First-principles data

| Compound | Space group | Method | Result | observed |
|---|---|---|---|---|
| Ge | P43212 | Tersoff (force field) | elastic constant C44 22.91 GPa; Poisson's ratio (Hill) 0.229; calculated Vickers hardness (empirical relation) 3.326 GPa; speed of sound (longitudinal, polycrystalline) 3.363 km/s; polycrystalline transverse sound velocity 1.995 km/s; Debye temperature from elastic constants 235.5 K | Ge (Fd-3m): Poisson's ratio 0.273 (300 K), microindentation hardness 7.644 GPa, longitudinal speed of sound 5400 m/s, transverse speed of sound 3.1 km/s (293 K); Ge (diamond, Fd-3m): Debye temperature 374 K (300 K) |
| BaNbP2O8 | P-3m1 | SevenNet-0 (machine-learned potential) | elastic constant C44 16.69 GPa; Poisson's ratio (Hill) 0.376 | - |
| magnesium lanthanum iridium germanide (MgLaIr2Ge2) | P-3m1 | PET-MAD-S 1.6 (machine-learned potential) | elastic constant C44 53.03 GPa; Poisson's ratio (Hill) 0.273; speed of sound (longitudinal, polycrystalline) 4.263 km/s; polycrystalline transverse sound velocity 2.382 km/s; Debye temperature from elastic constants 297.1 K | - |
| AlBPSb | P3m1 | PBEsol | elastic constant C44 40.97 GPa; Poisson's ratio (Hill) 0.237; speed of sound (longitudinal, polycrystalline) 6.417 km/s; polycrystalline transverse sound velocity 3.766 km/s; Debye temperature from elastic constants 463.1 K | - |